Relaxed structures from a DFT study of a vacancy of O next to interstitial H in ZrSiO4 (I41/amd)

They can include metastable forms, forms that only their symmetry keeps from distorting, and reference structures, such as a clean host or a free molecule. Many lattices were held, and may come from another functional. Learned potentials proposed many of the starting structures, and made any amorphous part.

A supercell with the defect (1 H, 63 O, 16 Si and 16 Zr atoms, charge -3), relaxed in r2SCAN:
96
Lattice="6.6228 6.6228 5.988 -6.6228 -6.6228 5.988 6.6228 -6.6228 -5.988" pbc="T T T"
O 6.607 -6.18 -4.829
Si 6.628 -4.976 -3.741
O 5.414 -4.976 -2.67
O 7.85 -4.989 -2.679
Zr 3.331 -4.975 -2.243
O 3.286 -9.537 -1.762
O 3.295 -7.05 -1.787
O 3.311 -2.877 -1.819
O 9.899 -2.85 -1.839
O 6.595 -2.937 -1.268
Si 3.302 -8.286 -0.742
Zr 6.634 -4.946 -0.738
Si 3.294 -1.66 -0.717
Si 9.552 -1.593 -0.644
O 2.086 -4.954 -0.313
O 4.53 -4.974 -0.326
O 2.09 -8.273 0.339
O 4.535 -8.279 0.317
O 2.003 -1.657 0.274
O 11.013 -1.683 0.292
O 4.472 -1.65 0.369
H 8.848 -2.685 0.556
Zr 7.273 -1.656 0.573
Zr 0.005 -8.278 0.745
Si 3.315 -4.963 0.747
Zr -0.117 -1.654 0.732
O 6.675 -3.767 1.139
O 6.723 0.46 1.14
O 0.008 -10.374 1.182
O -0.005 -6.181 1.175
O 6.617 -6.202 1.189
O -0.021 -3.754 1.167
O 3.326 -6.19 1.799
O 3.3 -3.762 1.826
O 3.294 0.459 1.839
O 10 0.504 1.883
Si 0.004 -4.963 2.248
Si 6.645 -4.951 2.229
Zr 9.876 -1.657 2.191
Zr 3.354 -1.649 2.212
Si 6.649 1.644 2.229
Zr 3.313 -8.273 2.306
O 1.203 -8.263 2.635
O -1.202 -1.635 2.646
O -1.218 -8.284 2.652
O 1.225 -1.659 2.653
O 7.833 -1.666 2.716
O 5.277 -1.653 2.854
O -1.198 -4.983 3.335
O 1.232 -4.957 3.302
O 7.856 -4.983 3.317
O 5.426 -4.931 3.307
O 5.421 1.627 3.298
O 7.851 1.677 3.325
Si 0.007 -8.282 3.736
Zr 3.323 -4.989 3.735
Si 0.013 -1.654 3.721
Si 6.587 -1.657 3.74
Zr -3.286 -4.975 3.757
Zr 3.314 1.708 3.75
O 3.344 -7.041 4.124
O -3.315 -7.071 4.167
O 3.258 -2.892 4.192
O 3.256 -0.406 4.199
O -0.042 -7.018 4.738
O -0.003 -2.877 4.801
O 6.649 -2.876 4.836
O 0.001 -0.441 4.81
O 6.653 -0.435 4.831
O 6.573 3.74 4.8
Zr 0.016 -4.994 5.247
Zr 6.63 -4.96 5.233
Si 3.293 -1.65 5.227
Zr 6.627 1.651 5.232
O -4.534 -4.99 5.68
O -2.086 -4.974 5.679
O 2.114 -4.956 5.662
O 4.549 -4.959 5.668
O 2.111 1.637 5.687
O 4.545 1.65 5.66
O 2.086 -1.661 6.325
O 4.529 -1.658 6.29
Si -3.309 -4.968 6.744
Si 3.328 -4.966 6.74
Zr -0.009 -1.656 6.724
Si 3.341 1.636 6.751
O -0.001 -3.733 7.171
O -3.304 -3.736 7.795
O 3.313 -3.724 7.791
O 3.319 0.389 7.791
O 3.446 2.776 7.899
Zr 3.313 -1.664 8.246
O -1.21 -1.664 8.631
O 1.216 -1.657 8.681
Si -0.023 -1.658 9.729
O -0.057 -0.431 10.787

A supercell with the defect (1 H, 63 O, 16 Si and 16 Zr atoms, charge -3), relaxed in HSE06:
96
Lattice="6.6228 6.6228 5.988 -6.6228 -6.6228 5.988 6.6228 -6.6228 -5.988" pbc="T T T"
O 6.608 -6.176 -4.831
Si 6.63 -4.975 -3.739
O 5.418 -4.973 -2.665
O 7.85 -4.987 -2.674
Zr 3.334 -4.977 -2.243
O 9.904 -2.849 -1.852
O 3.285 -9.538 -1.761
O 3.294 -7.052 -1.788
O 3.301 -2.875 -1.825
O 6.602 -2.934 -1.267
Si 3.301 -8.287 -0.742
Zr 6.638 -4.94 -0.736
Si 3.273 -1.662 -0.72
Si 9.564 -1.594 -0.653
O 2.09 -4.953 -0.318
O 4.53 -4.969 -0.33
O 2.091 -8.274 0.342
O 4.531 -8.279 0.321
O 1.983 -1.659 0.271
O 11.012 -1.678 0.296
O 4.438 -1.651 0.376
H 8.859 -2.697 0.559
Zr 7.301 -1.655 0.575
Zr 0.005 -8.277 0.746
Si 3.316 -4.962 0.745
Zr -0.12 -1.653 0.733
O 6.684 -3.775 1.135
O 6.733 0.471 1.135
O 0.009 -10.377 1.179
O -0.003 -6.177 1.172
O 6.619 -6.2 1.184
O -0.021 -3.756 1.164
O 3.326 -6.187 1.8
O 3.299 -3.766 1.831
O 3.295 0.462 1.846
O 10.001 0.508 1.89
Si 0.005 -4.962 2.249
Si 6.649 -4.953 2.23
Zr 3.354 -1.65 2.214
Zr 9.868 -1.656 2.188
Si 6.653 1.648 2.229
Zr 3.314 -8.274 2.302
O 1.201 -8.264 2.631
O -1.198 -1.635 2.641
O -1.216 -8.281 2.65
O 1.223 -1.657 2.652
O 7.827 -1.668 2.718
O 5.269 -1.653 2.861
O -1.193 -4.984 3.34
O 1.231 -4.955 3.306
O 7.854 -4.984 3.324
O 5.431 -4.932 3.309
O 5.426 1.629 3.301
O 7.849 1.679 3.331
Si 0.009 -8.281 3.736
Zr 3.325 -4.991 3.733
Si 0.012 -1.652 3.722
Si 6.581 -1.657 3.744
Zr -3.284 -4.976 3.758
Zr 3.316 1.706 3.75
O 3.345 -7.044 4.11
O -3.325 -7.075 4.162
O 3.258 -2.892 4.192
O 3.256 -0.408 4.198
O -0.026 -7.019 4.741
O -0.004 -2.872 4.806
O 6.644 -2.873 4.844
O 0 -0.44 4.814
O 6.65 -0.437 4.837
O 6.566 3.743 4.803
Zr 0.02 -4.996 5.248
Zr 6.631 -4.96 5.234
Si 3.293 -1.652 5.229
Zr 6.628 1.652 5.231
O -4.53 -4.991 5.677
O -2.086 -4.979 5.676
O 2.119 -4.959 5.657
O 4.547 -4.962 5.664
O 2.117 1.635 5.681
O 4.544 1.651 5.657
O 2.087 -1.662 6.33
O 4.525 -1.658 6.297
Si -3.307 -4.971 6.744
Si 3.329 -4.967 6.739
Zr -0.011 -1.655 6.722
Si 3.342 1.635 6.752
O 0 -3.732 7.166
O -3.301 -3.74 7.797
O 3.315 -3.727 7.793
O 3.32 0.39 7.795
O 3.444 2.77 7.906
Zr 3.31 -1.666 8.246
O -1.208 -1.662 8.624
O 1.211 -1.657 8.677
Si -0.026 -1.657 9.728
O -0.061 -0.432 10.79

A supercell with the defect (1 H, 63 O, 16 Si and 16 Zr atoms, charge -3), relaxed in PBEsol:
96
Lattice="6.6228 6.6228 5.988 -6.6228 -6.6228 5.988 6.6228 -6.6228 -5.988" pbc="T T T"
O 6.604 -6.183 -4.842
Si 6.627 -4.977 -3.743
O 5.41 -4.978 -2.661
O 7.851 -4.988 -2.67
Zr 3.33 -4.974 -2.243
O 3.284 -9.539 -1.778
O 3.293 -7.05 -1.802
O 3.315 -2.88 -1.828
O 9.899 -2.849 -1.846
O 6.588 -2.944 -1.25
Si 3.304 -8.287 -0.743
Zr 6.634 -4.951 -0.741
Si 3.3 -1.662 -0.712
Si 9.532 -1.584 -0.643
O 2.082 -4.954 -0.325
O 4.532 -4.976 -0.337
O 2.09 -8.274 0.35
O 4.539 -8.28 0.327
O 2.004 -1.657 0.289
O 11.008 -1.688 0.302
O 4.484 -1.65 0.385
H 8.844 -2.674 0.604
Zr 7.242 -1.657 0.57
Zr 0.008 -8.278 0.744
Si 3.314 -4.962 0.746
Zr -0.124 -1.654 0.728
O 6.678 -3.757 1.129
O 6.724 0.451 1.128
O 0.008 -10.372 1.168
O -0.005 -6.185 1.163
O 6.619 -6.201 1.175
O -0.024 -3.752 1.155
O 3.327 -6.193 1.81
O 3.298 -3.759 1.838
O 3.292 0.458 1.852
O 9.998 0.494 1.891
Si 0.002 -4.963 2.247
Si 6.647 -4.947 2.227
Zr 9.878 -1.661 2.192
Zr 3.343 -1.647 2.218
Si 6.65 1.64 2.228
Zr 3.317 -8.273 2.304
O -1.211 -8.285 2.646
O 1.213 -8.265 2.623
O 1.219 -1.661 2.638
O -1.214 -1.636 2.637
O 7.834 -1.659 2.692
O 5.268 -1.652 2.849
O -1.201 -4.985 3.346
O 1.233 -4.957 3.312
O 7.859 -4.983 3.328
O 5.424 -4.928 3.316
O 5.419 1.625 3.308
O 7.853 1.677 3.336
Si 0.023 -8.285 3.741
Zr 3.323 -4.989 3.734
Si 0.007 -1.656 3.72
Si 6.588 -1.656 3.736
Zr 3.313 1.716 3.75
Zr -3.287 -4.98 3.758
O 3.341 -7.037 4.116
O -3.31 -7.072 4.158
O 3.254 -2.892 4.18
O 3.25 -0.4 4.188
O -0.044 -7.015 4.753
O -0.005 -2.881 4.812
O 6.655 -2.877 4.842
O 0 -0.441 4.82
O 6.658 -0.433 4.84
O 6.573 3.738 4.81
Zr 0.018 -4.992 5.245
Zr 6.63 -4.959 5.231
Si 3.294 -1.648 5.227
Zr 6.626 1.65 5.231
O 2.111 -4.954 5.648
O 4.547 1.648 5.648
O -4.537 -4.991 5.668
O -2.083 -4.975 5.668
O 4.55 -4.959 5.655
O 2.107 1.652 5.676
O 2.086 -1.662 6.338
O 4.534 -1.657 6.302
Si -3.309 -4.969 6.744
Si 3.327 -4.972 6.738
Zr -0.005 -1.657 6.724
Si 3.34 1.641 6.75
O -0.001 -3.733 7.158
O -3.302 -3.731 7.804
O 3.313 -3.726 7.803
O 3.314 0.39 7.802
O 3.452 2.782 7.91
Zr 3.321 -1.666 8.247
O -1.208 -1.662 8.618
O 1.224 -1.658 8.669
Si -0.018 -1.657 9.727
O -0.057 -0.428 10.797

A supercell with the defect (1 H, 63 O, 16 Si and 16 Zr atoms, charge -3), relaxed in RPBE:
96
Lattice="6.6228 6.6228 5.988 -6.6228 -6.6228 5.988 6.6228 -6.6228 -5.988" pbc="T T T"
O 6.608 -6.186 -4.833
Si 6.628 -4.976 -3.742
O 5.406 -4.98 -2.67
O 7.855 -4.987 -2.676
Zr 3.331 -4.976 -2.242
O 3.283 -9.543 -1.767
O 3.292 -7.046 -1.793
O 3.319 -2.884 -1.817
O 9.894 -2.854 -1.832
O 6.578 -2.946 -1.26
Si 3.304 -8.287 -0.743
Zr 6.633 -4.948 -0.738
Si 3.307 -1.662 -0.709
Si 9.52 -1.586 -0.632
O 2.078 -4.954 -0.315
O 4.536 -4.979 -0.328
O 2.086 -8.273 0.342
O 4.543 -8.28 0.317
O 2.004 -1.657 0.28
O 11.011 -1.687 0.291
O 4.499 -1.65 0.376
H 8.837 -2.693 0.561
Zr 7.252 -1.657 0.57
Zr 0.008 -8.277 0.744
Si 3.314 -4.964 0.747
Zr -0.127 -1.653 0.728
O 6.662 -3.751 1.14
O 6.713 0.445 1.141
O 0.009 -10.367 1.179
O -0.007 -6.187 1.172
O 6.617 -6.205 1.187
O -0.021 -3.746 1.165
O 3.328 -6.198 1.803
O 3.299 -3.756 1.828
O 3.292 0.453 1.843
O 9.998 0.49 1.882
Si 0.003 -4.962 2.248
Si 6.644 -4.946 2.228
Zr 9.877 -1.66 2.183
Zr 3.35 -1.648 2.213
Si 6.648 1.64 2.228
Zr 3.316 -8.273 2.31
O 1.215 -8.26 2.634
O 1.227 -1.659 2.646
O -1.216 -1.635 2.645
O -1.215 -8.284 2.653
O 7.842 -1.664 2.701
O 5.275 -1.651 2.844
O -1.204 -4.982 3.338
O 1.238 -4.959 3.304
O 7.863 -4.982 3.317
O 5.419 -4.928 3.309
O 5.413 1.626 3.3
O 7.857 1.678 3.327
Si 0.019 -8.283 3.743
Zr 3.323 -4.993 3.736
Si 0.01 -1.655 3.719
Si 6.589 -1.656 3.734
Zr -3.285 -4.978 3.76
Zr 3.313 1.714 3.752
O 3.342 -7.035 4.131
O -3.307 -7.067 4.169
O 3.255 -2.898 4.19
O 3.252 -0.397 4.197
O -0.055 -7.011 4.746
O -0.005 -2.884 4.802
O 6.655 -2.881 4.832
O 0.001 -0.435 4.812
O 6.66 -0.428 4.827
O 6.57 3.734 4.803
Zr 0.016 -4.993 5.248
Zr 6.63 -4.958 5.231
Si 3.294 -1.65 5.227
Zr 6.627 1.651 5.23
O -4.541 -4.992 5.678
O -2.08 -4.972 5.679
O 2.106 -4.957 5.661
O 4.554 -4.957 5.667
O 2.101 1.641 5.689
O 4.55 1.649 5.658
O 2.082 -1.662 6.33
O 4.539 -1.659 6.291
Si -3.309 -4.968 6.746
Si 3.327 -4.97 6.74
Zr -0.006 -1.656 6.722
Si 3.34 1.639 6.752
O -0.001 -3.73 7.167
O -3.304 -3.727 7.798
O 3.313 -3.722 7.795
O 3.318 0.385 7.795
O 3.452 2.786 7.901
Zr 3.321 -1.666 8.251
O -1.213 -1.665 8.628
O 1.228 -1.657 8.681
Si -0.019 -1.657 9.728
O -0.06 -0.423 10.789
